According to r²SCAN+rVV10 with HSE06 band edges, C_i in cubic InP (F-43m, No. 216) (at the chemical potential limit most favorable to the defect) has a ΔHf (EF = E_VBM + Eg/2) of 4.56 eV.